Simulation summary

According to harmonic transition-state theory on r2SCAN+rVV10//rev-vdW-DF2, the reaction Ir(cod)(Cp)* → Ir(Cp)* + cod* on Ir(211) (cod: 1,5-cyclooctadiene) (remark: the same calculation in rev-vdW-DF2 missed its lab check on barriers; the barrier may be far too high, as the path may not begin at the reactant's lowest pose; only an estimate, as no saddle converged) has a log10 of the site-normalized backward rate constant in s⁻¹ at unit coverages, 300 °C of -44.3 and a base-10 logarithm of the reactive sticking coefficient at 300 °C of -5.9.
According to HSE06 on r2SCAN geometries, a Zn atom (bonded to 3 O; to 4 O without the defect; 1.95 Å from the defect) at an O vacancy (charge 0; the missing O was bonded to 1 In and 3 Zn; nearest metals In at 1.5 Å, Zn at 1.9 Å, Zn at 2.2 Å, Zn at 2.9 Å and Zn at 3.3 Å) in amorphous indium zinc oxide with an atomic In:Zn ratio of 1:1 (remark: such values missed their lab check; a learned potential made the glass) has an electric quadrupole interaction constant C_Q(⁶⁷Zn) of -30.1 MHz.
At the HSE06 on r2SCAN geometries level, an O atom (bonded to 2 Ga and 2 Zn at 1.87 to 2.25 Å) in amorphous Ga-Zn oxide (Ga:Zn = 1:2) (defect-free, quenched sample 7) (remark: such values missed their lab check; a learned potential made the glass) shows a C_Q(¹⁷O) of -4.16 MHz.
According to optB86b-vdW on r2SCAN geometries, Rh_Cu in Cu (space group Fm-3m) (remark: not checked against measurements) has an E_sol(Rh) vs. bulk Rh of 0.03 eV.